DFT results

r2SCAN meta-GGA run on In3GaAl3As7 (Imm2), neutral Al vacancy (site 2 of 3), 28-atom cell finished: calculated maximum bandgap in the neighbourhood of the Fermi energy = 0.602 eV, calculated E_gap (HOMO-LUMO) = 0.000 eV
r2SCAN0 run on S₇Se₃Sn₄Zr (No. 156), neutral Se on the Sn site (SeSn) (site 1 of 4), 45 atoms/cell finished: calculated maximum bandgap in the neighbourhood of the Fermi energy = 2.170 eV, calculated E_gap (HOMO-LUMO) = 2.170 eV